compound; symmetry; case; theory; result
BaZn2InSn; P4/nmm; -; r2SCAN; "unscreened free-carrier plasma energy ħω_p 4.54 eV; smallest principal value of unscreened ħω_p 2.74 eV; position of the lowest plasmon resonance 11.08 eV; total solar absorptance of an opaque surface 43 %; luminous transmittance T_lum for a 10 nm thin film 21 %; spectral width of the hyperbolic regime 0.00 eV"
La7Sn3N2; Cmmm; -; r2SCAN; "Im ε_inter at ħω = 3 eV 11; Im ε_inter at ħω = 5 eV 7.8"
C6H7N3O; C2/c; -; r2SCAN+rVV10 shifted to the HSE06 gap; "energy at which direct absorption first reaches 1 per micrometre 4.13 eV; calculated absorption threshold measured from the band-gap energy 0.02 eV; energy at which direct absorption first reaches 10 per micrometre 4.30 eV; direct-transition absorption coefficient α(589 nm) 0.00 per μm; ideal solar conversion efficiency of a 0.5 micron thick PV cell without phonon-assisted absorption 0.0 %"
In3Sb; Pmmm; -; r2SCAN+rVV10; "avg. Bader charge (In) 0.15 e; avg. Bader charge (Sb) -0.45 e"
Ti2MnCu; P4/mmm; -; r2SCAN; "on-site magnetic moment m_Ti -0.88 μB; on-site magnetic moment m_Mn 2.62 μB; on-site magnetic moment m_Cu -0.09 μB"
Gd3BiO7; P-1; -; r2SCAN; largest sphere-integrated spin magnetic moment 6.87 μB
La2Ir4PdAs3; P-4m2; -; r2SCAN; incompressibility 169 GPa
TaNb2O6; P42/mnm; -; r2SCAN; "colour parameter L* 60; a* value -13; b* value 24; CIELAB chroma C* 27"
ScZn2; Imma; -; r2SCAN; formation enthalpy -0.41 eV per atom
NiRhGe2; Pmn21; -; r2SCAN; "avg. Bader charge (Ni) -0.08 e; avg. Bader charge (Rh) -0.52 e; avg. Bader charge (Ge) 0.30 e"
C6H24Ba2N2NiO24; P-1; -; r2SCAN+U+rVV10; "Vzz at the Ba nucleus -2.84 ×10²¹ V/m²; (Vxx − Vyy)/Vzz at the Ba site 0.34; absolute value of the nuclear quadrupole coupling constant of barium 16.2 MHz; highest nuclear quadrupole resonance frequency of barium 8.26 MHz; Vzz at the Ni nucleus -2.67 ×10²¹ V/m²; (Vxx − Vyy)/Vzz at the Ni site 0.61"
MnFe3Pt12; P4/mmm; -; r2SCAN; "volume magnetization μ0M 0.017 T; Fermi-level spin polarization -6 %"
Ca2AuAl7; P-4m2; -; r2SCAN; formation enthalpy -0.34 eV per atom
PbSnCl4; P21/c; recoil-free γ-ray resonance absorption by tin-119; r2SCAN+rVV10; "Sn IS vs. CaSnO3 or SnO2 4.34 mm/s; QS(Sn) -0.31 mm/s; Vzz at the Sn nucleus 3.67 ×10²¹ V/m²; (Vxx − Vyy)/Vzz at the Sn site 0.15"
ScTi2AlC; P4/mmm; -; r2SCAN; "Im ε_inter at ħω = 0.5 eV 3.9; Im ε_inter at ħω = 0.75 eV 7.8; Im ε_inter at ħω = 1 eV 9.5; Im ε_inter at ħω = 1.25 eV 11; Im ε_inter at ħω = 1.5 eV 14; Im ε_inter at ħω = 2 eV 22"
C2H7MnO8P; P21/c; -; HSE06; largest absolute integrated magnetization in any Mn atomic sphere 4.20 μB